Computed values

Compound, Symmetry, System, Method, Remark, Result
free-standing β-Ga2O3 (100) slab (C2/m phase) with 6 cation layers, -, "indexed on a 12.2 × 3.0 × 5.8 Å cell, 2×1 cell, bare, doped with 1 Sc for Ga per 35 Å² cell, dopants in the second cation layer", LDA on r2SCAN+rVV10 geometries, the same calculation in r2SCAN+rVV10 missed its lab check, segregation energy from the film's middle (negative if favorable) -0.052 eV per Sc
ferroelectric LiTaO3, R3c, interstitial Pt, HSE, -, "distance from the Pt atom to its nearest neighbour, O (charge 0) 1.96 Å; distance from the Pt atom to its nearest neighbour, O (charge -1) 1.94 Å; distance from the Pt atom to its nearest neighbour, O (charge -2) 2.19 Å"
diffusion of the pair of substitutional B and a vacancy on Si sites along the Σ5 (310)[001] symmetric tilt grain boundary in fluorite CoSi2, -, -, GGA-PBEsol, not checked against measurements, segregation energy from the same defect in bulk CoSi2 (negative if bound) -2.39 eV
SiH3Cl on O-precovered (13.4 O/nm²) Ru/Si-terminated CsCl-type RuSi(110), -, 0.97 nm² cell, r2SCAN+rVV10//rev-vdW-DF2, the same calculation in rev-vdW-DF2 missed its lab check on clean surfaces; the surface itself rearranges; the layer rearranges into a lower form than its reference; it may split as it lands; the layer has a lower arrangement that the search missed; may include a further rebuilding of the surface, adsorption energy (negative if bound) -0.38 eV
β-Si3N4(0001) surface with 6.0 NH2 groups and 6.0 NH groups per nm², -, "etch step (*N)2(*NH)Si(SH) + HF(g) + H2O(g) → (*N)2SiF(SH) + *NH2 + H2O(g) (HF breaking the Si-N back bond (to *NH), with H2O as the proton's relay), 1.50 nm² cell", HSE06-D3(BJ)//r2SCAN+rVV10 with a ωB97M-V cluster correction, not checked against measurements; the path runs on past a lower adduct, "reaction energy (from the separated reactants to the separated products) 1.41 eV; reaction energy (from the separated reactants to the adsorbed products, before desorption) 0.86 eV; desorption energy of the gaseous product 0.54 eV"
h-boron nitride, -, "O at the N position next to O at the N position, at the measured lattice, charge 0, C1 symmetry", RPBE, -, mean distance from O to 2 B neighbours (for the defect's O with the longer distance to its nearest B) 1.390 Å; mean distance from O to 2 B neighbours (for the defect's O with the shorter distance to its nearest B) 1.397 Å
pristine Pt(111), -, "O atom (in OH; bonded to H, and to Pt of the surface; accepting an H bond from O) of reacted H2O2 (split into 2 × OH (on Pt)), coverage 0.94 per nm²", PBEsol ΔSCF on r2SCAN+rVV10 geometries, other products may be lower, "core-level O 1s binding energy (from the Fermi level, calibrated to one measured line) 530.04 eV"
gaseous YH(OiPr)2, -, name: hydridodiisopropoxoyttrium, ωB97M-V without VV10//ωB97X-D3(BJ), not checked against measurements, mean static electronic polarizability 19.3 Å³
niobium carbide, "Fm-3m, #225", "Ga diffusion via vacancies, on Nb's site, paired with a vacancy of Nb, rich limits set by the pure elements or spontaneous vacancies, ignoring other compounds", r²SCAN, this method missed its lab check; diffusion in real samples may be far faster, activation energy of diffusion with equilibrium vacancies (Nb-rich) 7.30 eV; activation energy of diffusion with equilibrium vacancies (C-rich) 7.24 eV
"fluorinated wurtzite ZnO(10-10), with 11.9 F per nm²", -, "C atom (bonded to 3 H and C) of intact adsorbed EtSH, coverage 0.75 per nm²", r2SCAN+rVV10, "the surface is metastable, as it has a lower form; a bond of the surface opens", bond length C-H 1.09 Å; bond length C-C 1.51 Å; height above the adsorbate-free surface's top heavy atom 2.4 Å
cubic indium phosphide, "F-43m, #216", "Au at the In position, charge +1, spin 3/2, about Td symmetry, nucleus: In with 4 P at 2.56 to 2.57 Å, 8.33 Å from the atom with the most spin, mean of 12 alike", DD-PBE0 on HSE06 geometries, the ground state is unsure, net spin on the atom (in its Voronoi cell) 0.003 electrons
wurtzite AlN, P63mc, "S on N's site next to a vacancy of N, charge +1, spin 1/2, about C1 symmetry, nucleus: S with 4 Al at 2.21 to 2.27 Å, part of the defect, 2.27 Å from the atom with the most spin", HSE, -, quadrupole coupling eQVzz/h of ³³S -3.61 MHz; field-gradient asymmetry η 0.20; net spin on the atom (in its Voronoi cell) 0.006 electrons; net p spin on the atom (in its PAW sphere) -0.001 electrons; net d spin on the atom (in its PAW sphere) 0.001 electrons
chd adsorbed on Ru(0001) precovered with 3.1 Me-amd per nm², -, "1.59 nm² cell, Me-amd: N,N'-dimethylacetamidinate, chd: 1,3-cyclohexadiene", r2SCAN+rVV10//rev-vdW-DF2, the same calculation in rev-vdW-DF2 missed its lab check on clean surfaces, adsorption energy (negative if bound) -0.49 eV
the reaction CF3C(O)CC(CF3)O* → CF2C(O)CC(CF3)O* + F* on Rh(100), -, -, optB88-vdW//rev-vdW-DF2, not checked against measurements, reaction energy (each species adsorbed separately) -0.03 eV
HfO2, Pca21, "Al on Hf's site next to a vacancy of O, charge 0, spin 1/2, on the O site with 4 Hf at a mean 2.18 Å, about C1 symmetry, nucleus: O with 4 Hf at 2.12 to 2.22 Å, 2.21 Å from the atom with the most spin", r2SCAN on HSE06 geometries, the electron may be partly the host's own; in a test radical the isotropic part was over 25% off the all-electron value, isotropic ¹⁷O hyperfine coupling a -17.6 MHz; axial ¹⁷O hyperfine coupling b (A∥ = a + 2b) -4.20 MHz
amorphous SiO2 with 1.4 free OH per nm², -, "reaction Si(hfac)2* + Hhfac(g) → Si(hfac)3* + H* (on O) at a top Si atom (originally bonded to 4 O), 1.45 nm² cell", RPBE//r2SCAN+rVV10, "not checked against measurements; a state is an ion pair, not a neutral adsorbed molecule; a state may be metastable; another Si also takes a fifth neighbour, which the equation doesn't show; crowded by its periodic images; one patch of a glass that a learned potential made; the site is in a strained three-membered ring; the surface is metastable, as it has a lower form", reaction energy of the ligand's uptake 0.74 eV
first intermediate in the aqueous cleavage of the Si-H bond of SiF3-H by OH⁻ with N(CH3)4⁺, -, "3 further explicit waters, etchant at 1 mol/L, its parts already together, associative path; at this point: adduct", B3LYP-D4/C-PCM, -, Si-H distance (bond to the leaving group) 1.480 Å; Si-O distance (new bond) 1.667 Å; angle between the new bond and the bond to the leaving group 124 degrees
amorphous InGaZnO_x (In/Ga/Zn molar ratio 4/2/3), -, "O atom (neighbours Ga at 1.81 Å (which has 4 O), Zn at 1.91 Å (4 O), In at 2.24 Å (5 O); 3.52 Å from the defect) at an O vacancy holding one H (charge -1; as H on metal; the missing O was bonded to 2 In and 2 Zn; nearest metals In at 1.7 Å, In at 2.1 Å, Zn at 2.3 Å, Zn at 2.3 Å and In at 3.2 Å)", HSE06 ΔSCF on r2SCAN geometries, "not checked against measurements; a learned potential made the glass; metals trap two of the electrons, and in HSE06 such forms are almost never as stable as charge +1; without the cell's charged background, about 0.2 eV higher per unit of positive charge", core-level O 1s binding-energy shift (relative to its element's mean in the defect-free film) -0.36 eV
reaction Pt(CH3)2(CO)2(g) → Pt(s) + 3/2 C(s) + CO2(g) + 3/2 CH4(g), -, -, RPBE//rev-vdW-DF2, "this method missed its lab check, putting depositions too far uphill", electronic reaction energy -2.19 eV; reaction free energy with each gas at 1 bar (200 °C) -2.73 eV; reaction free energy with each gas at 1 bar (300 °C) -2.84 eV; reaction free energy with each gas at 1 bar (400 °C) -2.94 eV
zirconium, "P63/mmc, #194", "(10-11) cleavage, cut between atomic planes 2.06 Å apart", r²SCAN, r2SCAN probably overstates the clean faces' magnetism, rigid separation energy (at a rigid opening of 0.15 Å) 0.057 J/m²; rigid separation energy (at a rigid opening of 0.3 Å) 0.203 J/m²; rigid separation energy (at a rigid opening of 0.45 Å) 0.398 J/m²; rigid separation energy (at a rigid opening of 0.6 Å) 0.602 J/m²; rigid separation energy (at a rigid opening of 0.8 Å) 0.889 J/m²; rigid separation energy (at a rigid opening of 0.99 Å) 1.172 J/m²
rhombohedral perovskite lanthanum aluminate, -, "Si at the Al position next to the H interstitial, charge 0, C1 symmetry, local vibrational mode: the 2nd highest of 3", r²SCAN, may depend on the cell's size and k-points, share of the mode's kinetic energy (on the defect's H) 0.95; share of the mode's kinetic energy (on an O 1.99 Å from the defect's H) 0.03; angle of the motion from the c axis (for the defect's H) 68 degrees
antipolar Pbca-ZrO2 with 6.25% of the host cations replaced by barium and 3.12% of the oxygen sites left vacant to compensate, -, "clamped to the polar phase's (001) plane at -2% biaxial strain, in its own lowest orientation, one quasi-random Zr30Ba2O62 cell", HSE06 on r2SCAN+rVV10 geometries, not checked against measurements, highest filled level relative to the polar Pca21 film's (aligned at the anions) -0.19 eV; lowest empty level relative to the polar Pca21 film's (aligned at the anions) -0.14 eV
ZnO in the P63mc structure containing 5.9×10²⁰ titanium impurities per cubic centimeter on 1.39% of the zinc lattice positions, -, "periodic array of neutral dopants, at the undoped r2SCAN lattice, site symmetry 3m", r²SCAN, not checked against measurements, mean nearest-neighbor distance of Ti 1.843 Å; shortest nearest-neighbor distance of Ti 1.840 Å; longest nearest-neighbor distance of Ti 1.844 Å; displacement of Ti from the lattice site 0.02 Å; mean nearest-neighbor distance of the replaced atom in the undoped host 1.973 Å
zinc-blende silicon carbide, -, "O at the C position next to O at the C position, 3C polytype, charge +2, Cs symmetry, atom: the defect's O with the longer distance to its nearest Si, with 3 Si as neighbours", r²SCAN, -, "single-atom (Einstein) wavenumber (stiffest axis, with all other atoms held) 480 cm-1; single-atom (Einstein) wavenumber (middle axis, with all other atoms held) 470 cm-1; single-atom (Einstein) wavenumber (softest axis, with all other atoms held) 414 cm-1"
non-crystalline In-Ga oxide of metal composition In:Ga = 1:5, -, "Ga atom (bonded to 5 O; to 4 O without the defect; 3.12 Å from the defect) at an O vacancy (charge +2; the missing O was bonded to 3 Ga; nearest metals Ga at 1.6 Å, Ga at 2.4 Å, Ga at 3.1 Å, In at 3.3 Å and Ga at 3.6 Å)", HSE06 on r2SCAN geometries, such values missed their lab check; a learned potential made the glass; includes a lasting rearrangement of the glass, quadrupole coupling C_Q of ⁷¹Ga -26.0 MHz
PdSi, Pnma, "(001) surface, MnP-type structure, axes b < a < c, 18.4 Å slab, relaxed in the 1×1 cell, cut between atomic planes 0.89 Å apart, with Si outermost on both sides, for the outermost Si atom", r²SCAN, -, outward displacement from the bulk site -0.11 Å; lateral displacement from the bulk site 0.05 Å; Bader charge 0.56 e; shortest Si-Pd distance 2.432 Å
SnS-type PbSnSSe monolayer with Sn and S on top and Pb and Se on the bottom, -, uniform polarization reversal at fixed lattice, LDA, not checked against measurements, switching barrier 15.55 meV per 4-atom cell
β-gallium oxide, -, "Al at the Ga position next to Be at the Ga position, charge -1, on the Ga site with 6 O at 1.94 to 2.07 Å and the Ga site with 4 O at 1.84 to 1.87 Å, atom: Al with 6 O at 1.87 to 1.99 Å, part of the defect", HSE06 ΔSCF on r2SCAN geometries, "such values missed their lab check, which had only other elements", core-level Al 2p binding-energy shift (relative to Al on Ga's site at charge 0) -0.41 eV
molybdenum monocarbide, "P-6m2, #187", Ga at the Mo position, r²SCAN, -, Bader charge of Ga 1.05 e; magnetic moment of Ga 0 μB; relaxation volume 0.8 Å³; shortest Ga-C distance 2.30 Å; shortest Ga-Mo distance 2.77 Å
amorphous InGaZnO_x (In/Ga/Zn molar ratio 1/4/1), -, "O atom (bonded to 2 Ga and 1 Zn at 1.82 to 1.87 Å), defect-free, quenched sample 5", r²SCAN, such values missed their lab check; a learned potential made the glass, quadrupole coupling C_Q of ¹⁷O 5.57 MHz; field-gradient asymmetry η 0.59
pristine Ni(111), -, "ordered monolayer of the alcohol C8H18O (R-OH → RO* + ½ H2, R = octyl), 5.5 molecules per nm², 2 per cell", rev-vdW-DF2, -, number of gauche bonds in the tails 0 per cell; mean number of bonds to the surface 3 per molecule; mean bond length from the molecule's O to the surface's Ni 1.98 Å
diamond-cubic Ge, Fd-3m, "interstitial vanadium (V, which isn't a vacancy), at the measured lattice, charge +2, spin 3/2, about Td symmetry, nucleus: Ge with 4 Ge at 2.44 to 2.45 Å, 6.19 Å from the atom with the most spin, mean of 12 alike", PBEsol on HSE06 geometries, the isotropic part lacks core polarization, isotropic ⁷³Ge hyperfine coupling a -1.07 MHz; axial ⁷³Ge hyperfine coupling b (A∥ = a + 2b) -0.04 MHz